First-principles data

1. β-Si3N4(0001) with 6.0 OH and 6.0 NH per nm², carrying the product of O-H* + Ru(dmpd)2 → O-Ru(dmpd)* + Hdmpd, reaction Ru(dmpd)* + H2 → RuH(dmpd)* + H* (with that H on an atom that held the fragment), 1.50 nm² cell, gas at 10 Pa: transition-state theory on optB88-vdW//r²SCAN+rVV10 (remark: not checked against measurements; the precursor's own reaction is doubtful; the slab has a lower form) log10 of the rate constant from the adsorbed state in s⁻¹ at 250 °C 7.3
2. (NH2 + H)/Si(100)-(2×1) (1 NH2 and 1 H per dimer, all NH2 on the same side of the row), reaction Si-H* + MoCl5 → Si-Cl* + MoHCl4 at a full inhibitor layer of butanethiol (bound by BuSH + NH2* → C4H9S* + NH3; 3.4 per nm²), less one molecule per cell,, 1.18 nm² cell, gas at 10 Pa: transition-state theory on r²SCAN+rVV10 (remark: not checked against measurements; an electron may have moved between the precursor and the surface; with estimated vibrations) log10 of the site-normalised net rate (s⁻¹) at 250 °C, parallel reactions not considered 0.9, log10 of the site-normalised net rate (s⁻¹) at 400 °C, parallel reactions not considered 0.6, log10 of the site-normalised net rate (s⁻¹) at 550 °C, parallel reactions not considered 0.4